adsorbed Al(N(CH3)2)I2 on the Al-terminated (110) facet of Al3Ti was studied in rev-vdW-DF2, where its max. Al-I bond length (adsorbate) equals 2.85 Å.
Within rev-vdW-DF2, AlFI3 adsorbed on RhAl(110) exposing both Al and Rh atoms (remark: an adsorbate has partly split; some starts fell apart, so it may be short-lived) is found to have a max. Al-I bond length (adsorbate) of 3.23 Å.